First-principles data

formula; space group; case; method; remark; result
cubic Fe₃Ni; Fm3̄m, cubic; P = 6 GPa; DFT (PBEsol); -; "average Fermi velocity 1.939 10⁵ m/s; spin polarisation of the electronic states near the Fermi level -60.03 %; maximum local spin moment 2.592 μB"
PdBi; P63/mmc; -; DFT-LDA; doubtful; average Fermi velocity 8.520 10⁵ m/s
trigonal TiMoN₂; P3̄m1, trigonal; lattice fixed to that of HfMoN₂; DFT (PBE); -; average Fermi velocity 3.230 10⁵ m/s
hcp Co; P63/mmc; +3.6% biaxial strain in the (0001) plane; r2SCAN meta-GGA; doubtful; average Fermi velocity 3.305 10⁵ m/s
rhombohedral ordered Sn₀.₅Si₀.₅P₀.₅As₀.₅; R3m, rhombohedral; -; rev-vdW-DF2; -; average Fermi velocity 10.20 10⁵ m/s
cubic AlCo; Pm3̄m, cubic; lattice fixed to that of SiCo; DFT-LDA; doubtful; average Fermi velocity 3.261 10⁵ m/s
tetragonal NaTlSe₂; I4̄m2, tetragonal; -; r2SCAN+D4; doubtful; average Fermi velocity 8.364 10⁵ m/s
cubic AuAl₃; Fm3̄m, cubic; lattice fixed to that of AuGa₃; PBE+D3(BJ); -; average Fermi velocity 10.14 10⁵ m/s
rhombohedral PtCoOSe; R3m, rhombohedral; -; optB86b-vdW; -; average Fermi velocity 2.847 10⁵ m/s
PtCoO2; R-3m; at 6 GPa; WC; -; average Fermi velocity 6.979 10⁵ m/s
hexagonal AgAl; P6̄m2, hexagonal; uniaxial strain ε = +2.4% along [0001]; DFT-LDA; -; average Fermi velocity 9.584 10⁵ m/s
Ru3Ir; Pmm2; +3% biaxial strain in the (001) plane; DFT (PBEsol); doubtful; average Fermi velocity 5.073 10⁵ m/s
cubic NaSn₃; Pm3̄m, cubic; uniaxial strain ε = +2.4% along [001]; DFT-LDA; doubtful; "average Fermi velocity 7.252 10⁵ m/s; energy difference ΔE with respect to the unstrained lattice 1.440 meV/atom"
TiN; -; -; MS2; -; average Fermi velocity 7.363 10⁵ m/s
TlGaBi2; P4/mmm; -; DFT (PBE); doubtful; average Fermi velocity 6.379 10⁵ m/s
trigonal ZrMoN₂; P3̄m1, trigonal; under biaxial strain of +3% in the (112̄0) plane, other dimensions fixed; DFT-LDA; doubtful; average Fermi velocity 3.332 10⁵ m/s
monoclinic AuSbS₂; C2/m, monoclinic; P = 1 GPa; SCAN; doubtful; average Fermi velocity 9.104 10⁵ m/s
hexagonal InSe; P6₃/mmc, hexagonal; -; DFT (PBE); doubtful; average Fermi velocity 6.714 10⁵ m/s
Zn2BiBr; R3m; -; DFT-LDA; doubtful; average Fermi velocity 4.072 10⁵ m/s
InGaNSb; R3m; -2.4% uniaxial strain along [0001], other dimensions held; DFT (PBEsol); doubtful; "average Fermi velocity 4.184 10⁵ m/s; energy difference ΔE with respect to the unstrained lattice 5.116 meV/atom"
L12 Ag₃Mg; -; -; r2SCAN meta-GGA; doubtful; average Fermi velocity 12.79 10⁵ m/s
tetragonal Y₂RhZn; P4/mmm, tetragonal; (001) biaxial strain, ε = -1.5%; DFT (PBE); doubtful; average Fermi velocity 3.766 10⁵ m/s
hexagonal Ag₂CuSn; P6̄m2, hexagonal; lattice fixed to that of Pd₂CuSn; r2SCAN meta-GGA; doubtful; average Fermi velocity 10.37 10⁵ m/s
tetragonal Mg₂PdZn; P4/mmm, tetragonal; uniaxial strain ε = -0.5% along [001]; revPBE; doubtful; average Fermi velocity 9.905 10⁵ m/s
tetragonal NiCu₂Zn; P4/mmm, tetragonal; uniaxial strain ε = +1.5% along [001]; DFT (PBE); doubtful; average Fermi velocity 5.929 10⁵ m/s
Cu2ClF; P4/mmm; -; DFT (PBEsol); -; average Fermi velocity 2.019 10⁵ m/s
trigonal AuTlAsCl; P3m1, trigonal; -; DFT-LDA; doubtful; average Fermi velocity 3.099 10⁵ m/s
rhombohedral GaAlNSb; R3m, rhombohedral; -; DFT (PBE); doubtful; average Fermi velocity 4.971 10⁵ m/s
cubic Mg₃Bi; Pm3̄m, cubic; -; r2SCAN meta-GGA; doubtful; "average Fermi velocity 10.32 10⁵ m/s; Hill-averaged shear modulus GH 9.88 GPa; Hill-averaged Young's modulus 27.55 GPa; elastic stiffness c44 11.25 GPa; ν (Hill average) 0.395; longitudinal sound speed in the polycrystalline material 3.403 km s⁻¹"
trigonal WNb₂; P3̄m1, trigonal; (0001) biaxial strain, ε = +0.5%; DFT-LDA; doubtful; average Fermi velocity 4.806 10⁵ m/s
cubic YGa₃; Pm3̄m, cubic; -; DFT-LDA; doubtful; average Fermi velocity 7.578 10⁵ m/s
rhombohedral MgGePBi; R3m, rhombohedral; uniaxial strain ε = -0.8% along [11̄00]; PBE+D3(BJ); -; average Fermi velocity 7.687 10⁵ m/s